First-principles data

DFT-HSE06 predicts that Fe on Si's site in 4H-SiC in P63mc (4H polytype, charge -1, spin 5/2, on the hexagonal site of Si, about C3v symmetry) has a net spin on all the C atoms of 0.77 electrons, a net spin on all the Fe atoms of 3.96 electrons and a net spin on all the Si atoms of 0.27 electrons.